At the DFT (r2SCAN) level, a neutral missing boron atom (V_B) in TiMoB4 (space group P6/mmm) (24-atom cell, from the pure elements) shows a ΔEf of 0.65 eV.
According to DFT (r2SCAN), a (0001) film of EuHg3 (about 8 Å thick) (remark: not the ground state) has a density of electronic states g(E) within roughly 0.2 eV on either side of the Fermi level of 0.724 states/eV per atom, a spin polarization near the Fermi level of 13.12 % and a largest atomic spin magnetic moment of 7.010 μB.
At the PBEsol+D3(BJ) level, a neutral copper interstitial (Cu_i) in RbMg4Sb3 (space group P4/mmm) (32-atom cell, from the pure elements) shows a ΔEf of 1.18 eV.
At the DFT (r2SCAN) level, a neutral Pt-on-Rh antisite in Y5Rh2Pt (space group Fmmm) (32-atom cell) shows an average nearest-neighbor outward relaxation at the defect site of 0.022 Å and a maximum change in position of a host atom of 0.041 Å.
According to DFT-PBEsol, the (100) facet of Sn5Se5S (space group C2/m) (6.1 Å film) has a density of electronic states g(E) within roughly 0.2 eV on either side of the Fermi level of 0.510 states/eV per atom.
At the BEEF-vdW level, the (110) surface of Sc2SbTe (space group P4/mmm) (8.7 Å film) (remark: doubtful) shows a density of electronic states g(E) within roughly 0.2 eV on either side of the Fermi level of 0.504 states/eV per atom.
At the DFT (r2SCAN) level, Hf5Co4Zn (space group P4/mmm) (remark: doubtful; without LO-TO splitting) shows a highest Γ-point phonon frequency of 203 1/cm.
At the r²SCAN+D3(BJ)-ATM level, a neutral missing hydrogen atom (V_H) (1-fold site) in Cs2CaH4 (space group I4/mmm) (35-atom cell) shows a cell spin magnetic moment of 1 μB and a largest atomic spin magnetic moment of 0.034 μB.
At the r²SCAN+D3(BJ) level, a neutral lithium interstitial (Li_i) in AlCl3 (aluminum chloride) (space group R-3) (32-atom cell) (remark: doubtful) shows a cell spin magnetic moment of 0.081 μB and a largest atomic spin magnetic moment of 0.005 μB.
According to r²SCAN+D4+SOC, the (010) surface of Zn4SSe3 (space group Cm) (9.8 Å film) (remark: doubtful: it includes the strain energy of another functional's geometry) has a surface energy γ of 0.54 J/m^2.
At the DFT (r2SCAN) level, Fe7Ir (space group I4/mmm) shows a density of electronic states g(E) within roughly 0.4 eV on either side of the Fermi level of 0.645 states/eV per atom, a spin polarization near the Fermi level of -47.91 % and a largest atomic spin magnetic moment of 2.935 μB.
At the hybrid DFT (HSE06) level, a tin-for-thallium substitution (Sn_Tl) in Cu2TlInS4 (space group I-4) (1 in 4) (remark: doubtful: a missing or small moment may come from starting with too little spin, or none) shows a cell spin magnetic moment of 0.010 μB and a largest atomic spin magnetic moment of 0.005 μB.